| Crystal | Theory | Remark | Result |
|---|---|---|---|
| rhombohedral InSe(0001)/YF3(101) | r2SCAN+rVV10 | - | work of separation W_sep 0.26 J/m²; shortest nearest-neighbour distance across the interface 2.91 Å; dipole potential step across the interface -0.36 eV |
| ErPt2 deposited on ZnO(10-10) | r2SCAN with HSE06 band edges | this method failed its lab check; 4f levels left out | Schottky barrier height for electrons -0.24 eV; Schottky barrier height for holes 2.74 eV |
| LiBr(110)/monoclinic Al2O3(100) | r2SCAN+rVV10 | - | work of separation W_sep 0.34 J/m²; shortest nearest-neighbour distance across the interface 2.20 Å; dipole potential step across the interface 0.54 eV |
| P63/mmc WSe2(0001) on I-42d AgAlSe2(101) | r2SCAN+rVV10 with HSE06 band edges | - | hole barrier from WSe2 into AgAlSe2 0.61 eV; electron barrier from AgAlSe2 into WSe2 -0.28 eV |
| Be deposited on Ga2AsP(001) | r2SCAN | - | specific interfacial energy 1.60 J/m² |
| MoB deposited on Ga2AsP(001) | r2SCAN | - | specific interfacial energy 1.86 J/m² |
| Ti2CCl2–1L ZrNCl interface | r2SCAN+rVV10 | - | rigid work of separation 0.244 J/m²; interface distance d 3.288 Å; WF of the contact 4.448 eV; sheet-induced vacuum level shift 0.334 eV |
| ZnSe(100)/Ga2AsP(001) [zincblende (100)] heterointerface, coincidence cell 4 | r2SCAN+rVV10 with HSE06 band edges | not checked against measurements | hole barrier from ZnSe into Ga2AsP -0.43 eV; electron barrier from Ga2AsP into ZnSe 0.15 eV |
| Zn0.9375Cd0.0625S/GaAs0.3125P0.6875 on Al0.9375Ga0.0625P(110) | HSE06 with spin–orbit coupling | this method failed a lab check: barrier for electrons | electron barrier from Zn0.9375Cd0.0625S into GaAs0.3125P0.6875 0.140 eV |
| Ti5Si3 deposited on Si(001), with N segregation | r2SCAN with HSE06 band edges | this method failed its lab check | Schottky barrier height for electrons 0.29 eV; Schottky barrier height for holes 0.83 eV |
| Au(111) on Zr-ended 211 MAX-type Zr2SnC(0001) | r2SCAN+rVV10 | - | interface spacing 2.29 Å |
| cubic HfO2(111)/rhombohedral InSe(0001) | r2SCAN+rVV10 | - | work of separation W_sep 0.27 J/m²; shortest nearest-neighbour distance across the interface 3.23 Å; dipole potential step across the interface 0.07 eV |